- (0001) surface of β-Si₃N₄ bearing 6.0 NH₂ and 6.0 NH per square nanometer, those unreacted N-H bonds that were held in place (21 per cell) around the step N-H* + RuCp2 → N-Ru(C5H5)* + CpH, 1.5 nm² supercell: finite-field PBEsol (remark: not checked against measurements; the product may have lower forms; each bond is taken as a local mode) total stretching-mode intensity I_IR after the reaction step (surface-normal field) 175 km/mol
- interstitial hydrogen in amorphous indium silicon zinc oxide (In:Si:Zn = 3:1:2), mean across sites: HISS (remark: a learned potential made the glass; not checked against measurements; leaves out levels buried in the valence band, so may be too shallow; some of its traps are shallow in r2SCAN, and may ionise in a larger cell) filled KS level relative to the conduction band edge, charge state -1, as a hydroxyl next to two trapped electrons -1.40 eV
- formation of Si(GeH₃)₃(ONH₂) and H₂ from NH₂OH and SiH(GeH₃)₃ in aqueous solution, pure water as a continuum only, non-dissociated solutes at 1 mol/L: ωB97M-V/C-PCM//B3LYP-D4 (remark: checked against only a few measurements) reaction free energy at 25 °C -37.3 kJ/mol
- Al(CH3CH(CH2)CH3)F adsorbed on Al-terminated Ni2Al3(10-11): r2SCAN+rVV10//rev-vdW-DF2 (remark: the same calculation in rev-vdW-DF2 missed its lab check) formation energy ΔE_f with respect to solid aluminum and gaseous CH₄, HF and H₂ 0.06 eV